Calculated properties

| Crystal | Symmetry | System | Method | Remark | Result |
|---|---|---|---|---|---|
| cubic Ge (germanium) | Fd-3m | in shear on (110) along [1-10], other stresses relaxed | r2SCAN | - | shortest Ge–Ge bond length at peak stress among bonds present in the unstrained crystal 2.48 Å; d_max(Ge–Ge) at peak stress over the neighbour pairs of the undeformed lattice 2.50 Å |
| wurtzite Zn0.67Mg0.33O with Ge on 2.08% of the cation sites and compensating vacancies on 2.08% of the cation sites | - | stress-free, one quasi-random Zn30Mg16GeO48 cell, uniform polarization reversal through the layered hexagonal structure | HSE06 on r2SCAN+rVV10 geometries | not checked against measurements | transition-state energy for polarization switching, relative to the initial polar state 56.1 meV per formula unit |